At the r2SCAN level, SnPb$_{3}$S$_{2}$Se$_{2}$ (Cm, no. 8) shows a density of 7.217 g/cm3, a mean nearest-neighbour (NN) spacing of 2.890 Å, an a-axis lattice constant of 14.19 Å, a b of 4.267 Å, a c-axis lattice parameter of 7.417 Å and a conventional unit-cell parameter β of 99.61 degrees. According to r2SCAN, Y2TiNbGe2 (P-4m2) has a density of 6.093 g/cm3, a mean nearest-neighbour (NN) spacing of 2.829 Å, an a-axis lattice constant of 4.023 Å, a c-axis lattice parameter of 7.812 Å and an average Y-site bond length (5 nearest neighbors) of 3.008 Å. At the r2SCAN level, Y4ZrNbZn6 (C2/m) shows a density of 6.293 g/cm3, a mean nearest-neighbour (NN) spacing of 2.922 Å, an a-axis lattice constant of 14.62 Å, a b of 4.878 Å, a c-axis lattice parameter of 8.395 Å and a conventional unit-cell parameter β of 124.7 degrees. At the r2SCAN level, Sr$_{2}$CdP$_{2}$ (P3m1, no. 156) shows a density of 4.010 g/cm3, a mean nearest-neighbour (NN) spacing of 2.835 Å, an a-axis lattice constant of 4.478 Å, a c-axis lattice parameter of 8.337 Å and a mean first-shell distance ⟨R⟩ for the Sr site of 3.271 Å. According to r2SCAN, MgAu$_{2}$GeS$_{2}$Se$_{2}$ (C2, no. 5) has a density of 5.970 g/cm3, a mean nearest-neighbour (NN) spacing of 2.349 Å, an a-axis lattice constant of 11.59 Å, a b of 6.387 Å, a c-axis lattice parameter of 6.439 Å and a conventional unit-cell parameter β of 123.7 degrees. According to r2SCAN, hcp Sr (P6$_{3}$/mmc, no. 194) has a density of 2.549 g/cm3, a mean nearest-neighbour (NN) spacing of 4.301 Å, an a-axis lattice constant of 4.301 Å, a c-axis lattice parameter of 7.128 Å and a shortest interatomic distance involving Sr of 4.301 Å. Measurements on it find a density of 2.55 g/cm³ (hcp, 521 K, X-ray) and a = 4.32, c = 7.06 Å (hcp, higher-temperature allotrope). At the HSE06+D3 level, Tl$_{4}$H$_{4}$TeSe$_{3}$ (P1, no. 1) shows a density of 6.043 g/cm3, a mean nearest-neighbour (NN) spacing of 2.072 Å, an a-axis lattice constant of 4.230 Å, a b of 7.286 Å, a c-axis lattice parameter of 11.28 Å and an average bond length from Se to its 9 closest atoms of 3.281 Å. According to r2SCAN, PbZrO$_{3}$ (R-3, no. 148) has a density of 6.586 g/cm3, a mean nearest-neighbour (NN) spacing of 2.132 Å and an a-axis lattice constant of 5.549 Å. In experiments on PbZrO3 (Pbam), the density is 8.3 g/cm³. At the r2SCAN level, Cu$_{4}$Zn$_{3}$Al (I4/mmm, no. 139) shows a density of 7.906 g/cm3, a mean nearest-neighbour (NN) spacing of 2.534 Å, an a-axis lattice constant of 4.109 Å, a c-axis lattice parameter of 11.88 Å and an average Cu-site bond length (12 nearest neighbors) of 2.658 Å. At the r2SCAN level, Li3NbSe2Te2 (Cmm2) shows a density of 3.270 g/cm3, a mean nearest-neighbour (NN) spacing of 2.532 Å, an a-axis lattice constant of 8.786 Å and an average Li-site bond length (4 nearest neighbors) of 2.717 Å. According to r2SCAN, BeMg3S3Se (R3m) has a density of 2.491 g/cm3, a mean nearest-neighbour (NN) spacing of 2.337 Å, an a-axis lattice constant of 3.907 Å, a c-axis lattice parameter of 38.89 Å and an average Be-site bond length (4 nearest neighbors) of 2.274 Å. According to r2SCAN, Cu$_{2}$InGaTe$_{2}$Se$_{2}$ (Fmm2, no. 42) has a density of 5.809 g/cm3, a mean nearest-neighbour (NN) spacing of 2.501 Å, an a-axis lattice constant of 8.341 Å, a b of 8.448 Å, a c-axis lattice parameter of 11.76 Å and an average Te-site bond length (4 nearest neighbors) of 2.632 Å. At the r2SCAN level, Ta2CB (P-6m2) shows a density of 11.70 g/cm3, a mean nearest-neighbour (NN) spacing of 2.173 Å, an a-axis lattice constant of 3.763 Å, a c-axis lattice parameter of 4.454 Å and an average B-site bond length (4 nearest neighbors) of 2.186 Å. At the r2SCAN level, YNi$_{2}$GeSb (I4mm, no. 107) shows a density of 7.548 g/cm3, a mean nearest-neighbour (NN) spacing of 2.516 Å, an a-axis lattice constant of 4.148 Å, a c-axis lattice parameter of 10.25 Å and an average Sb-site bond length (5 nearest neighbors) of 2.529 Å. At the r2SCAN level, YZrCu$_{2}$Sn$_{2}$ (P-6m2, no. 187) shows a density of 7.422 g/cm3, a mean nearest-neighbour (NN) spacing of 2.720 Å, an a-axis lattice constant of 4.401 Å, a c-axis lattice parameter of 7.263 Å and an average Sn-site bond length (3 nearest neighbors) of 2.590 Å. At the PBEsol level, Sn$_{5}$SSe$_{2}$Te$_{2}$ (R3m, no. 160) shows a density of 6.267 g/cm3, a mean nearest-neighbour (NN) spacing of 2.983 Å, an a-axis lattice constant of 4.278 Å, a c-axis lattice parameter of 52.10 Å and an average Sn-site bond length (6 nearest neighbors) of 3.022 Å. At the r2SCAN level, Ti$_{2}$Rh$_{2}$AsP (P-4m2, no. 115) shows a density of 6.970 g/cm3, a mean nearest-neighbour (NN) spacing of 2.499 Å, an a-axis lattice constant of 4.092 Å, a c-axis lattice parameter of 5.797 Å and an average Ti-site bond length (4 nearest neighbors) of 2.508 Å. According to r2SCAN, ScInTe$_{3}$ (P2$_{1}$/m, no. 11) has a density of 5.193 g/cm3, a mean nearest-neighbour (NN) spacing of 2.805 Å, an a-axis lattice constant of 7.410 Å, a b of 4.311 Å, a c-axis lattice parameter of 11.32 Å and a conventional unit-cell parameter β of 106.3 degrees. At the r2SCAN level, CdSe (Pmmn, no. 59) shows a density of 5.064 g/cm3, a mean nearest-neighbour (NN) spacing of 2.640 Å, an a-axis lattice constant of 4.348 Å, a b of 13.44 Å, a c-axis lattice parameter of 6.444 Å and an average Cd-site bond length (4 nearest neighbors) of 2.666 Å. Experiment gives CdSe (P63mc) a density of 5.74 g/cm³ (300 K). According to r2SCAN, MoAl (Cmmm) has a density of 6.752 g/cm3, a mean nearest-neighbour (NN) spacing of 2.691 Å, an a-axis lattice constant of 3.295 Å, a b of 4.313 Å, a c-axis lattice parameter of 4.255 Å and an average Mo-site bond length (12 nearest neighbors) of 2.811 Å. At the r2SCAN level, TaIrRhNi (Pmmm, no. 47) shows a density of 16.02 g/cm3, a mean nearest-neighbour (NN) spacing of 2.673 Å, an a-axis lattice constant of 3.695 Å, a b of 3.864 Å, a c-axis lattice parameter of 3.883 Å and an average Ta-site bond length (12 nearest neighbors) of 2.697 Å. At the r2SCAN level, Nb$_{8}$Cr (I4/mmm, no. 139) shows a density of 8.482 g/cm3, a mean nearest-neighbour (NN) spacing of 2.769 Å, an a-axis lattice constant of 9.784 Å, a c-axis lattice parameter of 3.253 Å and an average Cr-site bond length (8 nearest neighbors) of 2.735 Å. According to r2SCAN, Zr$_{2}$CSi (Pmc2$_{1}$, no. 26) has a density of 6.300 g/cm3, a mean nearest-neighbour (NN) spacing of 2.365 Å, an a-axis lattice constant of 3.416 Å, a b of 5.066 Å, a c-axis lattice parameter of 6.779 Å and a mean first-shell distance ⟨R⟩ for the Zr site of 2.758 Å. At the HSE06 level, CaP$_{4}$ (P2$_{1}$/c, no. 14) shows a density of 2.356 g/cm3, a mean nearest-neighbour (NN) spacing of 2.303 Å, an a-axis lattice constant of 5.738 Å, a b of 5.222 Å, a c-axis lattice parameter of 7.781 Å and a conventional unit-cell parameter β of 97.59 degrees.